{"compound": "ZnPtSe2", "space_group": "P42/mmc", "system": "(001) face", "method": "r²SCAN+rVV10", "remark": "may be polar", "surface energy [J/m²]": 1.72}
{"compound": "NdGaN2", "space_group": "I-42d", "system": "(101) face", "method": "r2SCAN", "surface energy [J/m²]": 1.29}